Simulation summary

r2SCAN predicts that Co3Al4 (R-3m) (remark: the magnetic order is undecided) has a largest atomic moment of 0.51 μB, a magnetisation of 0.00 T, a size of the spin polarisation at Fermi level of 0.00 % and a lead of parallel spins over the best other order of -1 meV per magnetic atom.
r2SCAN gives La23GdO31Cl8F (Cm) (remark: the magnetic order is undecided) a largest atomic moment of 6.84 μB, a magnetisation of 0.07 T and a lead of parallel spins over the best other order of -1 meV per magnetic atom.
r2SCAN predicts that CoInY2 (P4/mmm) has a largest atomic moment of 1.67 μB, a magnetisation of 0.13 T, a size of the spin polarisation at Fermi level of 3 % and a lead of parallel spins over the best other order of 4.3 meV per magnetic atom.
r²SCAN+rVV10 gives GaIn3Nb4Pt4 (Pmm2) a largest atomic moment of 0.10 μB, a magnetisation of 0.00 T and a size of the spin polarisation at Fermi level of 0.00 %.